DFT results

- samsonite (Ag$_4$MnSb$_2$S$_6$): r2SCAN density of states effective mass for electrons 2.0 m0, N$_c$ at 300 K 6.8e+19 cm⁻³, separation between the lowest conduction band and the next one of the same spin 0.09 eV, hole effective mass m$_h$* 2.3 m0, effective hole mass for density of states calculations 3.9 m0, effective density of states in the valence band at 300 K 1.9e+20 cm⁻³
- K$_3$Tl$_3$ZrO$_8$ (potassium thallium zirconium oxide) (R$\bar{3}$m, No. 166): HSE06 calculated energy gap 2.2 eV
- La-Mg-Sn compound LaMgSn$_2$ (P4/mmm, No. 123): r2SCAN abs. cross section per particle volume (small sphere in water, 400–700 nm) 20 μm²/μm³, abs. cross section per particle volume (small sphere in water, 700–1350 nm) 4.5 μm²/μm³
- YSc$_2$Se (yttrium scandium selenide) (Cmcm, No. 63): r2SCAN EFG tensor eigenvalue V$_{zz}$ for Y 7.45 ×10²¹ V/m², EFG asymmetry parameter η at the Y site 0.60, EFG tensor eigenvalue V$_{zz}$ for Sc 1.31 ×10²¹ V/m², EFG asymmetry parameter η at the Sc site 0.75, magnitude of C$_Q$(Sc) 6.95 MHz, Sc NQR frequency ν$_{NQR}$ (highest line) 1.40 MHz
- CsAlGeO$_4$ (Imm2, No. 44): r2SCAN ΔH$_f$ -2.5 eV per atom
- NbPt2Zn (P4/mmm): r2SCAN plasma frequency ω$_p$ 5.71 eV, rms band velocity at the Fermi level 7.67 ×10⁵ m/s, figure of merit ρ$_{0λ}$ 12.5 ×10⁻¹⁶ Ω m², lowest plasma frequency ω$_p$ 5.69 eV, maximum plasma energy ħω_p 5.76 eV, resistivity scaling figure of merit ρλ for the best axis 12.3 ×10⁻¹⁶ Ω m²
- FrTiVF$_6$ (francium titanium vanadium fluoride) (Imma, No. 74): r2SCAN+U E_above_hull 0.0 meV atom⁻¹, ρ 4.81 g/cm^3, formation energy per atom including spin-orbit coupling -3.363 eV per atom
- C12H36AgBiI12N4 (P-1): r2SCAN+rVV10 hole effective mass at 13° from [1$\bar{1}$0] 0.43 m0, hole effective mass at 17° from [110] 0.63 m0, out-of-plane hole effective mass (⊥ ab) 30 m0